Relaxed structures from a DFT study of gaseous RhCp(CO)(thf); name: carbonyl(cyclopentadienyl)(tetrahydrofuran)rhodium

They can include metastable forms and fragments. An ion may have rearranged or come apart. Learned potentials proposed many of the starting structures.

The neutral form of RhCp(CO)(thf) (10 C, 13 H, 2 O and 1 Rh atoms, singlet), relaxed in ωB97X-D3(BJ):
26
pbc="F F F"
Rh 0.465 -0.583 1.056
C 1.825 0.361 2.633
C 1.067 -0.78 3.099
C -0.326 -0.398 3.194
C -0.438 0.872 2.609
C 0.892 1.34 2.26
H 2.908 0.416 2.531
H 1.496 -1.699 3.499
H -1.135 -1.011 3.588
H -1.36 1.435 2.465
H 1.118 2.308 1.812
C 0.849 -2.227 0.361
O 1.086 -3.264 -0.092
C -0.224 0.838 -3.07
C -1.645 0.335 -2.715
C -1.459 -0.398 -1.383
O -0.277 0.188 -0.817
C 0.645 0.351 -1.906
H 0.138 0.439 -4.029
H -0.204 1.935 -3.139
H -2.34 1.18 -2.6
H -2.06 -0.334 -3.483
H -2.27 -0.26 -0.657
H -1.286 -1.479 -1.525
H 1.418 1.056 -1.574
H 1.118 -0.623 -2.119

The cation of RhCp(CO)(thf) (10 C, 13 H, 2 O and 1 Rh atoms, charge +1, doublet), relaxed in ωB97X-D3(BJ):
26
pbc="F F F"
Rh 0.135 -0.612 1.129
C 2.04 0.17 2.038
C 1.475 -0.872 2.817
C 0.177 -0.431 3.286
C -0.047 0.884 2.798
C 1.061 1.214 1.954
H 3.008 0.148 1.537
H 1.949 -1.823 3.06
H -0.486 -0.994 3.943
H -0.933 1.494 2.971
H 1.18 2.15 1.407
C -0.554 -2.412 0.994
O -0.928 -3.479 1.005
C -0.143 0.998 -2.933
C -1.398 0.12 -2.927
C -1.127 -0.838 -1.779
O -0.331 -0.058 -0.833
C 0.142 1.178 -1.45
H 0.694 0.479 -3.425
H -0.293 1.961 -3.441
H -2.296 0.724 -2.721
H -1.555 -0.412 -3.876
H -2.03 -1.177 -1.254
H -0.523 -1.707 -2.086
H -0.427 2.011 -1.007
H 1.209 1.284 -1.207

The anion of RhCp(CO)(thf) (10 C, 13 H, 2 O and 1 Rh atoms, charge -1, doublet), relaxed in ωB97X-D3(BJ):
26
pbc="F F F"
Rh 0.535 -1.39 1.175
C 1.426 0.558 2.112
C 1.603 -0.479 3.082
C 0.315 -0.923 3.48
C -0.661 -0.142 2.772
C 0.025 0.794 1.952
H 2.226 1.116 1.623
H 2.557 -0.871 3.437
H 0.102 -1.709 4.206
H -1.744 -0.226 2.878
H -0.433 1.544 1.306
C 1.216 -2.094 -0.335
O 1.668 -2.537 -1.328
C 0.102 0.296 -2.796
C -1.238 -0.375 -2.419
C -1.816 0.551 -1.331
O -1.104 1.786 -1.439
C 0.236 1.409 -1.752
H 0.944 -0.41 -2.754
H 0.054 0.726 -3.81
H -1.908 -0.449 -3.29
H -1.078 -1.385 -2.015
H -2.888 0.774 -1.456
H -1.64 0.107 -0.335
H 0.762 2.307 -2.115
H 0.74 1.022 -0.848

The neutral form of Rh(CO)(thf) (5 C, 8 H, 2 O and 1 Rh atoms, doublet), relaxed in ωB97X-D3(BJ):
16
pbc="F F F"
Rh -2.141 1.117 1.089
C -3.673 1.895 1.706
O -4.638 2.384 2.097
C 1.855 -0.086 -0.5
C 1.154 -1.465 -0.443
C -0.325 -1.126 -0.234
O -0.312 0.178 0.368
C 0.717 0.923 -0.303
H 2.374 0.085 -1.454
H 2.598 0.007 0.304
H 1.535 -2.06 0.4
H 1.302 -2.053 -1.36
H -0.876 -1.073 -1.19
H -0.859 -1.799 0.45
H 0.321 1.292 -1.265
H 0.969 1.781 0.334

The cation of Rh(CO)(thf) (5 C, 8 H, 2 O and 1 Rh atoms, charge +1, triplet), relaxed in ωB97X-D3(BJ):
16
pbc="F F F"
Rh -2.197 1.056 0.866
C -3.859 1.845 1.533
O -4.816 2.295 1.918
C 1.714 -0.02 -0.813
C 1.231 -1.395 -0.34
C -0.272 -1.199 -0.226
O -0.423 0.209 0.154
C 0.84 0.934 -0.014
H 1.537 0.107 -1.892
H 2.782 0.149 -0.62
H 1.663 -1.645 0.642
H 1.484 -2.203 -1.04
H -0.792 -1.343 -1.186
H -0.75 -1.81 0.553
H 0.617 1.881 -0.527
H 1.243 1.138 0.99

The anion of Rh(CO)(thf) (5 C, 8 H, 2 O and 1 Rh atoms, charge -1, singlet), relaxed in ωB97X-D3(BJ):
16
pbc="F F F"
Rh 0.899 -1.903 0.444
C 2.131 -2.624 1.446
O 2.973 -3.092 2.136
C 0.389 1.289 -0.444
C -0.648 1.057 0.681
C -1.503 -0.101 0.154
O -0.665 -0.792 -0.78
C 0.024 0.237 -1.498
H 0.353 2.31 -0.86
H 1.401 1.082 -0.063
H -1.259 1.95 0.894
H -0.132 0.735 1.598
H -2.402 0.265 -0.384
H -1.794 -0.828 0.925
H -0.661 0.649 -2.267
H 0.893 -0.233 -1.98
